rev-vdW-DF2 predicts that the reaction C2H6* → 2 CH3* on Al/Cu-terminated θ-CuAl2(101) has a C-C distance in the transition state (breaking bond) of 2.41 Å, a magnitude of the transition state's imaginary frequency (rigid slab) of 539 cm-1, a net Bader charge on the adsorbate in the transition state of -0.41 e and a zero-point correction to the forward barrier of -0.17 eV.
rev-vdW-DF2 predicts that the surface dissociation step C2H4(ad) → 2 CH2(ad) on HfN(100), Hf/N termination has a C-C distance in the transition state (breaking bond) of 2.32 Å, a magnitude of the transition state's imaginary frequency (rigid slab) of 440 cm-1, a net Bader charge on the adsorbate in the transition state of -1.41 e and a zero-point correction to the forward barrier of -0.10 eV.
rev-vdW-DF2 gives CC(O)O* → CO2* + C* on O-precovered Ru(10-15) (14.8 O/nm²) (1.35 nm² surface supercell) (remark: the layer rearranges into a higher form than its reference, and a lower one may exist; the search may have missed a lower arrangement of the layer) a C-C distance in the transition state (breaking bond) of 2.09 Å, a magnitude of the transition state's imaginary frequency (rigid slab) of 458 cm-1, a net Bader charge on the adsorbate in the transition state of -0.82 e and a zero-point correction to the forward barrier of -0.06 eV.
rev-vdW-DF2 gives the reaction (Cp)* → CHCHCHCHCH* on Rh(100) a C-C distance in the transition state (breaking bond) of 2.03 Å, a magnitude of the transition state's imaginary frequency (rigid slab) of 402 cm-1, a net Bader charge on the adsorbate in the transition state of -0.33 e and a zero-point correction to the forward barrier of -0.06 eV.